Simulation summary

| Formula | Space group | Case | Theory | Remark | Result |
|---|---|---|---|---|---|
| eta-AuSn4 | Ccce | started as Aea2 | TM | - | calculated E_g 0.00 eV |
| MgCd5S3Te3 | P3m1 | - | MACE-MPA-0 (machine-learned potential) | - | E_f -0.61 eV/atom |
| ZrTiSi | I4/mmm, #139 | - | PET-OMat-S (machine-learned potential) | - | volume per atom 17.6 Å³/atom |
| Mg2ZrTiO6 | R3, #146 | (11-20)-plane biaxial strain: +3%, cell clamped out of plane | HSE06+BSE | - | median energy of optical transitions 7.552 eV |
| SrCaFeN2 | C2/m | - | DFT (PBEsol) | not the ground state | mass density 4.241 g/cm³; average nearest-neighbour interatomic distance 2.059 angstrom; unit-cell edge length a 11.37 angstrom; b lattice parameter 4.973 angstrom; c 7.208 angstrom; β (conventional cell) 125.6 ° |
| CdHg4S5 | I-4 | - | DFT (r2SCAN) | doubtful: the gap is so narrow that the bands may be crossed or inverted | calculated lowest direct band-gap energy E_dir 0.113 eV |
| CaRuCuSi2 | F222 | I-4m2 order | hybrid DFT (HSE06) | - | calculated E_g 0.00 eV |
| ZrSn2O6 | P-31m | - | rigid-ion Morse (force field) | - | lowest zone-centre optic mode frequency (negative when imaginary) 125.2 1/cm |